* HfOS (P2<sub>1</sub>3, cubic): DFT-PBE atomic volume 15 Å^3/atom
* Ge<sub>2</sub>SiN<sub>4</sub> (I-42d, tetragonal), (001) in-plane biaxial strain of +1%: DFT-PBEsol atomic volume 11 Å^3/atom
* MoSe<sub>2</sub>, isolated sheet: DFT-PBEsol nearest-neighbor distance averaged over all atoms 2.537 Å, thickness t measured between outermost atomic centres 3.457 Å, unit-cell parameter a 3.217 Å, Mo-site bond length averaged over the 6 nearest neighbours 2.537 Å
* Zn3SSeTe (P3m1): RPBE atomic volume 25 Å^3/atom